Calculated properties

Compound	Space group	Case	Functional	Remark	Result
an O vacancy near the interface of SiO2 on Si0.75Ge0.25(001) strained to Si	-	0.7 Å into the amorphous SiO2 from interface 2, at a site bonded to 2 Si	HSE06	one site in one model; one charge is only metastable; this method missed its lab check; includes rebonding	mass-weighted atomic displacement on charge capture or emission, ΔQ (+2/0) 12.2 amu^½ Å
low-density amorphous InGaZnO4 (5.53 g/cm³)	-	H atom (neighbours Zn at 1.67 Å (which has 4 O), Zn at 1.72 Å (4 O); nearest O at 2.24 and 2.48 Å) with the most spin in its sphere at interstitial H (charge 0; as H on metal; nearest metals Zn at 1.7 Å, Zn at 1.7 Å, Ga at 3.0 Å, Zn at 3.3 Å and In at 3.4 Å)	HSE06 on r2SCAN geometries	a learned potential made the glass; the structure isn't a minimum in HSE06; this form is never the stable one in HSE06	s-orbital spin population in the atom's PAW sphere 0.193 electrons
H⁺ dissociation from aqueous [TaF5(OH)]⁻ to form [TaOF5]²⁻	-	-	LC-ωPBE-D3(BJ)/SMD//B3LYP-D4 with no outer waters and a literature proton hydration energy	the same calculation in ωB97M-V/SMD missed its lab check; the method's mean absolute error on like measurements is 4.1 log units	pK_a at 25 °C 10.4
gaseous OF2	-	name: oxygen difluoride	ωB97X-D3(BJ)	-	central atom–ligand distance d(O–F) 1.385 Å; θ_F-O-F 104 degrees
o-ZrO2 (Pca2₁, polar)	-	ε_biax = -3%, (011) film, monodomain, axes: 1 long, 3 along P (P = 0 in fluorite)	r2SCAN+rVV10	not checked against measurements	stiffness coefficient C11 453 GPa; stiffness coefficient C22 434 GPa; stiffness coefficient C33 384 GPa; stiffness coefficient C23 144 GPa; stiffness coefficient C13 145 GPa; stiffness coefficient C12 194 GPa
HfO2	Pca21	F on O's site next to interstitial H, charge 0, at a 3-fold site of O, C1 symmetry, local vibrational mode: the 3rd highest of 3	r²SCAN	-	mode frequency (harmonic) 1086 cm-1; harmonic frequency with the defect's H replaced by D 824 cm-1
atomic Cl adsorbed on amorphous SiO2 with 2.1 OSiMe3 and 2.1 OH per nm²	-	coverage 0.69 per nm², reacted: on 1 Si, CH3 came loose from the slab, and in the surface 1 Si-C bond opened	rev-vdW-DF2//r2SCAN+rVV10	not checked against measurements; one small patch, and a learned potential made the glass; the surface is metastable, as it has a lower form; other products may be lower	reactive adsorption energy from the gas (negative if exothermic) -1.14 eV
polar o-Hf0.5Zr0.5O2 co-doped on the cation sublattice with Al (6.25%) and Ta (6.25%)	-	(001) epitaxial film, -2% biaxial strain, alloy modeled by one Hf14Zr14Al2Ta2O64 SQS	r2SCAN+rVV10	-	volumetric mass density 8.412 g cm⁻³; effective polar-mode frequency 328 cm-1
B2 ruthenium aluminide	-	point defect Y_Ru	r²SCAN	not checked against measurements	V_rel 14.5 Å^3; formation energy sensitivity to equibiaxial tensile strain in the (001) plane, ∂E_form/∂ε -215 meV/%; slope of defect formation energy vs. axial tensile strain, uniaxial stress in the [100] direction -74 meV/%
amorphous indium-gallium oxide (3:1 In:Ga)	-	Ga atom (bonded to 4 O at 1.80 to 1.91 Å), melt-quench model no. 2, without defects	r²SCAN	such values missed their lab check; a learned potential made the glass	⁷¹Ga quadrupole coupling C_Q (eQV_zz/h) 13.9 MHz; EFG asymmetry parameter η 0.10
the aqueous cleavage of the Si-Ge bond of SiH2(GeH3)-GeH3 (a cluster model of SiGe) by OH⁻	-	3 further explicit waters, etchant at 1 mol/L, associative path	DLPNO-CCSD(T)/CBS//B3LYP-D4 plus ωB97M-V/SMD solvation	this method missed its lab check; ωB97M-V's barriers for Ge and SiGe are far above those from measured etch rates	Gibbs free energy barrier at 25 °C (largest rise from the reactants or any preceding minimum) 58.9 kJ/mol; log10(k_Eyring/s⁻¹) per bond at 25 °C with 1 mol/L etchant 2.5
V_O defect in amorphous In-Ga oxide, In/Ga = 1/5	-	sample #8, 180 atoms	HSE06 (relaxed in HSE06) + transition-state theory with r2SCAN prefactors	a learned potential made the glass; not checked against measurements	log10 of the defect diffusion coefficient in cm²/s at 100 °C, with the Fermi level at the CBM and trapping at charge 0 -21.5; log10 of the defect diffusion coefficient in cm²/s at 200 °C, with the Fermi level at the CBM and trapping at charge 0 -17.3; log10 of the defect diffusion coefficient in cm²/s at 300 °C, with the Fermi level at the CBM and trapping at charge 0 -14.5; log10 of the defect diffusion coefficient in cm²/s at 400 °C, with the Fermi level at the CBM and trapping at charge 0 -12.6
overlayer of CH3 on Si-terminated Mo5Si3(110)	-	cell cross-section 1.01 nm^2	RPBE//rev-vdW-DF2	not checked against measurements; a forced packing, past saturation	coverage-averaged adsorption energy at 11.9/nm², per adsorbate, negative when stable -0.91 eV
aqueous conversion of [Zn(C2H3N3)(H2O)5]²⁺ (octahedral, singlet, ligand bound by 1 ring N, protonated at ring N) to [Zn(C2H3N3)(H2O)4]²⁺ (trigonal bipyramidal, singlet, ligand bound by 1 ring N, protonated at ring N)	-	balanced by liquid water; ligand, in any protonation state: 1,2,4-triazole	r2SCAN-D4/SMD//B3LYP-D4 with no outer waters	not checked against measurements	standard Gibbs free energy change at 25 °C 14.1 kJ/mol
ring species CH(SiI3)CHCHCHCH adsorbed on TiSi(210) with Si as the outermost layer (b axis shortest, a axis longest)	-	-	RPBE//rev-vdW-DF2	the same calculation in rev-vdW-DF2 missed its lab check	ΔE_ads (negative for stable adsorption) -0.33 eV; energy of formation from HI(g), SiH4(g), CH4(g) and H2(g) 4.55 eV
bare amorphous Al2O3	-	reaction AlCl3(CO)* + 3 H* (on O) → Al vacancy holding 3 H + AlCl3(CO)(g) at a top Al atom (originally bonded to 3 O), 1.11 nm² cell	r2SCAN+rVV10	not checked against measurements; a state may be metastable; one patch of a glass that a learned potential made	energy required for desorption of the etch product 2.52 eV
an extra Mg atom in hydrogenated amorphous silicon carbonitride (SiCN:H) with 39% H	-	mean over cells' lowest sites	PBEsol on r2SCAN geometries	not checked against measurements; the glass is a bond-switching model	(+2/0) thermodynamic transition level above the valence band edge 1.12 eV
Cu (copper)	Fm-3m, no. 225	(111) cleavage with Sn replacing Cu atoms at the fracture plane, Sn coverage 4.52 atoms nm⁻² or 1 per 4 primitive 1×1 cells, no net cell charge, cleavage through a 2.06 Å interlayer gap	r2SCAN+rVV10 on r2SCAN geometries	not checked against measurements	ideal work of separation to form two relaxed surfaces 2.55 J m⁻²
the gas-phase reaction BH2(OiPr) → BH3 + Me2CO	-	-	transition-state theory on ωB97M-V//PBE0-D3(BJ)	not checked against measurements; the saddle lies below the separated products	log10(k∞/s⁻¹) at 200 °C -6.3; log10(k∞/s⁻¹) at 300 °C -2.7; log10(k∞/s⁻¹) at 400 °C -0.2
aqueous oxidation of the Si-Si bond of Si(SiH3)(CH3)(OH)-SiH3 (a cluster model of silicon with carbon) by peracetic acid	-	3 additional explicit water molecules, 1 M etchant, stepwise oxidation	ωB97M-V/SMD//B3LYP-D4	this method missed its lab check	Gibbs free energy barrier at 25 °C (largest rise from the reactants or any preceding minimum) 101.0 kJ/mol; log10(k_Eyring/s⁻¹) per bond at 25 °C with 1 mol/L etchant -4.9; per-bond log_10(k_TST/L mol⁻¹ s⁻¹) at 25 °C in the dilute limit -4.9
the aqueous cleavage of the Si-N bond of SiH(NH2)2-NHSiH3 (a cluster model of hydrogen-rich nitride or polysilazane) by HF2⁻	-	3 further explicit waters, etchant at 1 mol/L, associative path	LC-ωPBE-D3(BJ)/SMD//B3LYP-D4	this method missed its lab check; the change with temperature is unreliable; probably overstates the barrier, as another protonated group would leave first; ωB97M-V's Si-N barriers are far below those from measured etch rates	log10(k_Eyring/s⁻¹) per bond at 80 °C with 1 mol/L etchant 2.1
hcp Ru asymmetric 86° GB (8 -9 1 5)/(4 -3 -1 -15) with interstitial O	-	MLFF-screened site, rank 42 out of 143 counting from the most stable, areal solute concentration 0.97 atoms/nm²	RPBE	not checked against measurements	segregation energy, E_seg = E(segregated) − E(most stable site in bulk Ru) -1.58 eV
Al–As pair (neutral atoms, isolated)	-	collision: head-on, energy: CM frame, electronic state: lowest found	scalar-relativistic Hartree-Fock	not checked against measurements	turning-point distance for a collision energy of 1 eV 1.914 Å; turning-point distance for a collision energy of 3 eV 1.770 Å; turning-point distance for a collision energy of 10 eV 1.514 Å; turning-point distance for a collision energy of 30 eV 1.230 Å; turning-point distance for a collision energy of 100 eV 0.919 Å; turning-point distance for a collision energy of 300 eV 0.695 Å
pristine Mo(110)	-	reaction MoCl5 → MoCl4* + Cl* at a full inhibitor layer of trimethylamine (bound by NMe3 → C3H8N* + ½ H2; 3.3 per nm²), less one molecule per cell,, 1.54 nm² supercell, gas pressure 10 Pa	transition-state theory on r2SCAN+rVV10	not checked against measurements; from a constrained structure, not a true saddle; other bonds change too; with estimated vibrations	Arrhenius activation energy for reaction from the adsorbed state (400 °C) 0.51 eV; log10 of the attempt frequency for reaction from the adsorbed state in s⁻¹ at 400 °C 13.2; log k (base 10, k in s⁻¹) for the surface reaction from the adsorbed state at 400 °C 9.4; log10 of the reverse rate constant in s⁻¹ at 400 °C -0.7; log10 of the reaction probability at 400 °C 0.0
the gas-phase reaction Zr(NHtBu)(OMe)3 → Zr(NH2)(OMe)3 + Me2C=CH2	-	-	transition-state theory on r2SCAN-D4//PBE0-D3(BJ)	not checked against measurements	log10(k∞/s⁻¹) at 200 °C -17.1; log10(k∞/s⁻¹) at 300 °C -11.7; log10(k∞/s⁻¹) at 400 °C -7.9
rutile-type vanadium(II) fluoride	-	-	r2SCAN+rVV10//rev-vdW-DF2	not checked against measurements; has imaginary modes; open d shells are described poorly without a U	Gibbs energy of formation, harmonic approximation, 200 °C, F2 pressure 1 bar, from solid V -2.798 eV atom⁻¹; Gibbs energy of formation, harmonic approximation, 300 °C, F2 pressure 1 bar, from solid V -2.744 eV atom⁻¹; Gibbs energy of formation, harmonic approximation, 400 °C, F2 pressure 1 bar, from solid V -2.690 eV atom⁻¹
amorphous indium-zinc oxide (1:5 In:Zn)	-	O atom (bonded to 1 In and 4 Zn; 3.87 Å from the defect) at an O vacancy holding one H (charge +1; as H on metal; the missing O was bonded to 3 In; nearest metals In at 2.1 Å, In at 2.2 Å, In at 2.9 Å, In at 3.5 Å and Zn at 3.6 Å)	HSE06 on r2SCAN geometries	such values missed their lab check; a learned potential made the glass	electric quadrupole coupling constant C_Q of the O-17 nucleus -2.65 MHz
NH2/NH-terminated amorphous Si3N4 (4.3 NH2/nm², 4.3 NH/nm²)	-	Mo(CO)6 adsorbed on a full inhibitor layer of CF3COOH (bound by CF3COOH + NH2* → C2O2F3* + NH3; 3.4 per nm²), simulation cell cross-section 1.16 nm²	ωB97M-V//r2SCAN+rVV10	not checked against measurements; one patch of a glass that a learned potential made; the slab has a lower form	energy change on adsorption of the intact molecule (negative if bound) -0.70 eV
SiGe:Sb (F-43m, N_Sb = 2.2×10²⁰ cm⁻³, 0.926% of Ge sites)	-	ordered alloy, periodic dopants in charge state q = 0, undoped lattice parameters from r2SCAN, w/o SOC	TASK on r2SCAN geometries	not checked against measurements	dopant scattering strength for electrons 0.00 eV from the band edge at scattering vector 0.38 Å⁻¹, as rms matrix element times cell volume 45 eV Å³
the gas-phase reaction Cu(iPr-amd) → Cu(CH3) + CH3CH(CH3)NC(CH3)NCHCH3	-	iPr-amd: N,N'-diisopropylacetamidinate	RPBE//PBE0-D3(BJ)	the same calculation in ωB97M-V missed its lab check on main-group barriers	enthalpy of activation at 298 K for a single step 73.3 kJ/mol
initially bare diamond(100), with symmetric dimers (2×1), after adsorbing 7.9 F per nm²	-	1.01 nm² cell	r2SCAN+rVV10	r2SCAN+rVV10's magnetism here may be an artefact	mean atoms-in-molecules (AIM) charge by Bader partitioning for added F with C coordination number 1 -0.66 e; mean bonded F-C interatomic distance, added F attached to 1 C 1.359 Å
clean (100) surface of TiN	-	reaction Ru(EtCp)2 → C14H17Ru* + H* (by C-H scission, on the surface's metal atoms; Ru(EtCp)2 = bis(ethylcyclopentadienyl)ruthenium) at a full inhibitor layer of 3-hexyne (bound by hexyne → C6H9* + ½ H2; 2.8 per nm²), less one molecule per cell,, simulation cell cross-section 1.78 nm²	rev-vdW-DF2//r2SCAN+rVV10	not checked against measurements; its electronic state is in doubt	transition-state level, with the zero of energy at the separated reactants 1.03 eV; activation barrier relative to the adsorbed state 1.93 eV; ΔE‡ shift of the TS level by the inhibitor (inhibited − uninhibited, best site on each) 0.55 eV